Calculated properties

[HSE06+D3] C6H4S4 (P-1), at 4.5 GPa: longest distance from S to its first shell of neighbours = 1.736 Å, change in volume = -21.11 %
[DFT (PBEsol)] Zn₄Cd₂SeTe₅ (P3m1, no. 156): shear modulus (Hill average) = 19.89 GPa, Young's modulus (Hill average) = 52.48 GPa, elastic constant C11 = 77.34 GPa, elastic constant C12 = 33.45 GPa, elastic constant C13 = 31.00 GPa
[r2SCAN meta-GGA] Al₄ZnSb₄S (R3m, no. 160): calculated smallest direct gap = 0.725 eV
[r2SCAN meta-GGA] CoMnF6 (R-3) (remark: doubtful): hole mass (harmonic mean over directions) = 2.847 m_e
[HSE06+BSE] Sr3Al3Si2SbO14 (P321), +0.75% biaxial strain in the (0001) plane: binding energy of the lowest direct exciton = 1.054 eV, energy of the lowest bright exciton = 4.954 eV, refractive index at 589 nm with excitons = 1.790
[DFT (PBEsol)] vanadium nitride V₈N (P4₂/mnm, no. 136): bulk modulus = 218 GPa
[DFT (PBEsol)] ScFeC2 (P4/nmm): formation energy = -0.36 eV per atom
[WC] Ti-W-Al compound TiWAl₆ (C2/m, no. 12), -1% strain applied along the [100] axis: density of states within about 0.2 eV of the Fermi level = 0.237 states/eV per atom